1. vapor-phase ligand metathesis of InCl3 with GeH4 giving InHCl2 and GeH3Cl: ωB97X-D3(BJ) R_In–Cl (reacting bond in reactant 1) 2.28 Å, In-Cl Mayer BO (reacting bond, reactant 1) 1.06, first reactant's Hirshfeld charge on indium 0.67 e, separation between the Ge and H atoms of the second reactant's reacting bond 1.53 Å, Mayer bond order in reactant 2 of the Ge–H bond involved in the reaction 0.96, Hirshfeld charge at the Ge center of the second reactant 0.24 e